Formula  System  Functional  Remark  Result
Ru(hcp)/Mo(bcc) interface in the (0001)/(001) orientation  stack given from the bottom upwards, 5:3 matched surface cells, coherency strain up to 2.6%, azimuthal misorientation 14° between successive crystals' close-packed rows  r2SCAN  an idealized interface; the two crystals' first layers interlock; a lower structure may exist  interlayer spacing at the Ru (bottom)/Mo (top) interface 0.32 Å
N-terminated rock-salt TaN(111) / C11b MoSi2(110) junction  stack given from the bottom upwards, 7:3 matched surface cells, coherency strain up to 2.6%, azimuthal misorientation 19° between successive crystals' close-packed rows  r2SCAN  an idealized interface; a layer is distorted or partly rebuilt  interlayer spacing (between the lower TaN and the upper MoSi2) 2.92 Å; shortest N–Si bond length across the TaN(bottom)/MoSi2(top) interface 3.18 Å; shortest N–Mo bond length across the TaN(bottom)/MoSi2(top) interface 3.53 Å; shortest Ta–Si bond length across the TaN(bottom)/MoSi2(top) interface 2.58 Å